Compound	Case	Functional	Remark	⁶⁹Ga isotropic hyperfine coupling [MHz]	b(⁶⁹Ga) (axial hf term, A∥ = a + 2b) [MHz]
gallium nitride	interstitial Ti atom (Ti<sub>i</sub>), charge +1, spin 3/2, about C3v symmetry, nucleus: Ga with 4 N at 1.95 to 1.96 Å, 3.8 Å from the atom with the most spin, mean of 3 alike	DD-PBE0 on HSE06 geometries	the ground state is unsure; the isotropic part lacks core polarization	20.0	0.69